{"compound": "V3SBr4Cl3", "space_group": "Cm, monoclinic", "method": "r2SCAN+U+rVV10", "calculated smallest direct gap [eV]": 1.15}
{"compound": "Rb3SrNp2O9", "space_group": "P3m1, trigonal", "method": "r2SCAN+U", "calculated smallest direct gap [eV]": 1.51, "calculated band gap in the presence of spin-orbit coupling [eV]": 1.01}
{"compound": "RbAgHCl3", "space_group": "C2/m, monoclinic", "method": "HSE06", "calculated smallest direct gap [eV]": 4.54, "calculated band gap in the presence of spin-orbit coupling [eV]": 4.29}
{"compound": "Rb2NpBr4F2", "space_group": "C2/m, monoclinic", "method": "HSE06", "calculated smallest direct gap [eV]": 3.21}
{"compound": "majindeite (Mg2Mo3O8)", "method": "GW (G0W0@r2SCAN)", "calculated smallest direct gap [eV]": 3.11, "quasiparticle renormalization factor Z at the VBM": 0.76, "QP weight at the CBM": 0.75, "calculated band gap in the presence of spin-orbit coupling [eV]": 3.11, "calculated SOC-corrected minimum direct gap [eV]": 3.11}
{"compound": "scheelite-type YbPO4", "method": "r²SCAN", "calculated smallest direct gap [eV]": 0.59, "calculated band gap in the presence of spin-orbit coupling [eV]": 0.00}
{"compound": "ThGeS4", "space_group": "I41/amd, tetragonal", "method": "r2SCAN+rVV10", "calculated smallest direct gap [eV]": 1.45, "calculated band gap in the presence of spin-orbit coupling [eV]": 1.27}
{"compound": "Na2Hg(HF2)F4", "space_group": "Pnnm", "method": "r²SCAN", "calculated smallest direct gap [eV]": 1.92, "calculated band gap in the presence of spin-orbit coupling [eV]": 0.92}
{"compound": "C14H12N2O4", "space_group": "P-1, triclinic", "method": "HSE06", "calculated smallest direct gap [eV]": 3.97, "calculated band gap in the presence of spin-orbit coupling [eV]": 3.96}
{"compound": "synchysite-(Ce) (CaCe(CO3)2F)", "method": "HSE06", "calculated smallest direct gap [eV]": 4.70}
{"compound": "K4Sr2SiP4", "space_group": "Cc", "method": "HSE06", "calculated smallest direct gap [eV]": 1.50, "calculated band gap in the presence of spin-orbit coupling [eV]": 1.50}
{"compound": "Li2HgGeO4", "space_group": "I-42m, tetragonal", "method": "HSE06", "calculated smallest direct gap [eV]": 3.07, "calculated band gap in the presence of spin-orbit coupling [eV]": 2.49, "calculated SOC-corrected minimum direct gap [eV]": 3.06}